La2BiTe [No. 166], H at an interstitial site
functional: r²SCAN+rVV10
H–host binding energy for a single guest atom: -0.03 eV
partial atomic volume of a single added H atom: 1.0 Å3
Δμ_tot of the cell upon incorporation of a single H atom: 0.00 Bohr magnetons

copper manganese arsenide [No. 62], H at an interstitial site
functional: r2SCAN meta-GGA
remark: may include the filling of a band
H–host binding energy for a single guest atom: -1.24 eV

Lu4Al2O9 [P21/c], interstitial H
functional: r2SCAN meta-GGA
H–host binding energy for a single guest atom: -2.23 eV
partial atomic volume of a single added H atom: 0.9 Å3
Δμ_tot of the cell upon incorporation of a single H atom: 1 Bohr magnetons

CoAl3 [No. 12], H at an interstitial site
functional: r2SCAN meta-GGA
H–host binding energy for a single guest atom: -0.23 eV
partial atomic volume of a single added H atom: 1.8 Å3
Δμ_tot of the cell upon incorporation of a single H atom: 0.00 Bohr magnetons

CsCl-type MgPd, H at an interstitial site
functional: r2SCAN meta-GGA
remark: in a cell of 8 atoms
H–host binding energy for a single guest atom: -0.17 eV
partial atomic volume of a single added H atom: 4.4 Å3

beta1-NdMg3, H at an interstitial site
functional: r2SCAN meta-GGA
remark: 4f moments left out
H–host binding energy for a single guest atom: 0.20 eV
partial atomic volume of a single added H atom: -0.6 Å3
Δμ_tot of the cell upon incorporation of a single H atom: 0.00 Bohr magnetons

Fe14AlGe [Cmmm], interstitial H
functional: r2SCAN meta-GGA
H–host binding energy for a single guest atom: -0.06 eV
partial atomic volume of a single added H atom: 2.0 Å3

Ho2CoAl8 [No. 123], H at an interstitial site
functional: r2SCAN meta-GGA
remark: in a cell of 22 atoms
H–host binding energy for a single guest atom: -0.29 eV
partial atomic volume of a single added H atom: 2.2 Å3

UMg16Al12 [I-43m], interstitial H
functional: r2SCAN meta-GGA
H–host binding energy for a single guest atom: -0.25 eV
partial atomic volume of a single added H atom: 2.9 Å3
Δμ_tot of the cell upon incorporation of a single H atom: 0.03 Bohr magnetons

ZrMoN [P4/nmm], interstitial H
functional: r2SCAN meta-GGA
H–host binding energy for a single guest atom: 0.05 eV
partial atomic volume of a single added H atom: 2.0 Å3
Δμ_tot of the cell upon incorporation of a single H atom: 0.00 Bohr magnetons

Zn7Si9Sb16 [No. 81], H at an interstitial site
functional: r2SCAN meta-GGA
H–host binding energy for a single guest atom: 0.14 eV
partial atomic volume of a single added H atom: -0.5 Å3
Δμ_tot of the cell upon incorporation of a single H atom: 0.00 Bohr magnetons

Zr4GaC2 [No. 63], H at an interstitial site
functional: r2SCAN meta-GGA
H–host binding energy for a single guest atom: 1.08 eV
partial atomic volume of a single added H atom: 1.2 Å3
Δμ_tot of the cell upon incorporation of a single H atom: 0.00 Bohr magnetons

NiPdTe [No. 62], H at an interstitial site
functional: r2SCAN meta-GGA
H–host binding energy for a single guest atom: -0.53 eV
partial atomic volume of a single added H atom: 5.6 Å3
Δμ_tot of the cell upon incorporation of a single H atom: 0.00 Bohr magnetons

Pt5Te4 [No. 14], H at an interstitial site
functional: r2SCAN meta-GGA
H–host binding energy for a single guest atom: -0.19 eV
partial atomic volume of a single added H atom: 5.2 Å3
Δμ_tot of the cell upon incorporation of a single H atom: 0.00 Bohr magnetons

HfTiC2 [No. 166], H at an interstitial site
functional: r2SCAN meta-GGA
H–host binding energy for a single guest atom: -0.62 eV
partial atomic volume of a single added H atom: 2.8 Å3
Δμ_tot of the cell upon incorporation of a single H atom: 0.00 Bohr magnetons

yttrium cyanamide [No. 12], H at an interstitial site
functional: r2SCAN meta-GGA
remark: may include the filling of a band
H–host binding energy for a single guest atom: -1.71 eV

MoZn7 [Fm-3m], interstitial H
functional: r2SCAN meta-GGA
H–host binding energy for a single guest atom: -0.37 eV
partial atomic volume of a single added H atom: 5.3 Å3
Δμ_tot of the cell upon incorporation of a single H atom: 0.00 Bohr magnetons

monoclinic tridymite (silicon dioxide) [No. 9], H at an interstitial site
functional: r2SCAN meta-GGA
H–host binding energy for a single guest atom: -2.27 eV
partial atomic volume of a single added H atom: 5.0 Å3
Δμ_tot of the cell upon incorporation of a single H atom: 1 Bohr magnetons

NdCu6In6 [No. 71], H at an interstitial site
functional: r2SCAN meta-GGA
remark: 4f moments left out
H–host binding energy for a single guest atom: -0.41 eV
partial atomic volume of a single added H atom: 4.4 Å3
Δμ_tot of the cell upon incorporation of a single H atom: 0.00 Bohr magnetons

Zr3Cu4Si6 [No. 139], H at an interstitial site
functional: r2SCAN meta-GGA
remark: in a cell of 26 atoms
H–host binding energy for a single guest atom: -0.45 eV
partial atomic volume of a single added H atom: 2.9 Å3

Cd5TeSe4 [No. 156], H at an interstitial site
functional: r²SCAN+rVV10
remark: may include the filling of a band
H–host binding energy for a single guest atom: -1.86 eV

Sr2LaPt [No. 62], H at an interstitial site
functional: r2SCAN meta-GGA
H–host binding energy for a single guest atom: 1.05 eV
partial atomic volume of a single added H atom: 28.2 Å3
Δμ_tot of the cell upon incorporation of a single H atom: -1.49 Bohr magnetons

LaPt5Si3 [No. 63], H at an interstitial site
functional: r2SCAN meta-GGA
H–host binding energy for a single guest atom: -0.51 eV
partial atomic volume of a single added H atom: 5.0 Å3
Δμ_tot of the cell upon incorporation of a single H atom: 0.00 Bohr magnetons

L12 YPd3 [No. 221], H at an interstitial site
functional: r2SCAN meta-GGA
H–host binding energy for a single guest atom: 0.32 eV
partial atomic volume of a single added H atom: 2.1 Å3
Δμ_tot of the cell upon incorporation of a single H atom: 0.00 Bohr magnetons